Crystal, Symmetry, System, Functional, Remark, Work function Φ [eV]
Hf2TiSe6, R-3, "sheet, 2 layers", LDA, -, 5.59
CsMn2P2 (101) surface, "I4/mmm, #139", 3.6 Å slab, PBEsol, -, 3.92
WSiC2 (11-20) surface, "P63mc, #186", 7.8 Å slab, PBE, -, 4.63
WSnTe4 (110) surface, "Imma, #74", 8.4 Å slab, PBEsol, -, 4.91
copper gallium oxide, "R3m, #160", "ultrathin sheet, N = 2 layers", LDA, doubtful, 5.16
HfTiTe4, -, "neutral Hf monovacancy in a sheet, supercell of 36 atoms", HSE06, doubtful: this k-mesh is coarse for a metal, 5.24
gamma-TiAl, P4/mmm, "(110) surface, 8.0 Å film", r2SCAN, -, 4.11
AuCuSn2 (11-20) surface, "P-3m1, #164", 4.2 Å slab, PBEsol, -, 4.53